DFT results

[DFT-HSE06] TaNbW4Mo10 in P4/mmm: computed band gap = 0.0 eV
[DFT-HSE06] Ir₄TiSc₃ (110) surface in P4/mmm, tetragonal, film 10.9 angstroms in thickness: density of states within about 0.2 eV of the Fermi energy = 0.481 states/eV per atom